Task: estimate the PBE+D3(BJ) result for I_Te in ZrTe2 (zirconium ditelluride) (P-3m1, #164) (-0.75% biaxial strain in the (0001) plane, 1/18 doping).
Answer: energy of substitution -0.46 eV

Q: What does LDA give for Ga_Pb in rock-salt lead selenide (Fm-3m, #225) (substituted fraction x = 1/16) (remark: doubtful: it includes the strain energy of another functional's geometry)?
A: The energy of substitution is 0.96 eV.

Task: estimate the r2SCAN result for Sc_Ti in a sheet of Ti3SnS8 (substituted fraction x = 1/9) (remark: doubtful).
Answer: energy of substitution -0.35 eV

Q: What does r2SCAN give for Mo_V in LuVS4 (I4_1/amd, #141) (substituted fraction x = 1/6) (remark: doubtful: it includes the strain energy of another functional's geometry)?
A: The energy of substitution is 1.55 eV.

Task: estimate the PET-OMat-S (machine-learned potential) result for Cu substituting for Ge (site 5 of 5) in Ni8Ge5Si3 (Pm) (1 in 10).
Answer: energy of substitution 0.97 eV

Q: What does LDA give for B substituting for C in TiNbC2 (R-3m) (1 in 14) (remark: doubtful: it includes the strain energy of another functional's geometry)?
A: The energy of substitution is 0.48 eV.

Q: What does PBEsol give for Bi_Sn in ordered Si0.5Ge0.25Sn0.25 (P3m1, #156) (substituted fraction x = 1/9)?
A: The energy of substitution is 0.90 eV.

Q: What does LDA give for Sb_Sn in α-tin monoxide (substituted fraction x = 1/16) (remark: doubtful: it includes the strain energy of another functional's geometry)?
A: The energy of substitution is 1.14 eV.

Task: estimate the r2SCAN result for Sn substituting for Ga in Ag2InGaTe4 (I-4) (1 in 5).
Answer: energy of substitution 1.13 eV

Q: What does SevenNet-0 (machine-learned potential) give for Cu_Fe in FeCo3B2 (Fmm2, #42) (substituted fraction x = 1/6)?
A: The energy of substitution is 0.65 eV.

Q: What does PET-MAD-S 1.6 (machine-learned potential) give for Cl substituting for Se in MoSeTe (P-6m2) (1 in 8) (remark: doubtful: it includes the strain energy of another functional's geometry)?
A: The energy of substitution is 0.33 eV.

Task: estimate the PET-OMat-S+D3(BJ) (machine-learned potential) result for Cu_Mg in ordered Mg0.75Zn0.25O (Pm-3m, #221) (substituted fraction x = 1/12).
Answer: energy of substitution 5.30 eV